With PBEsol+SOC, we obtain for AuGaTi (space group F-43m, No. 216) (-3.6% biaxial strain parallel to (001), zero out-of-plane strain) a theoretical smallest direct gap of 0.577 eV.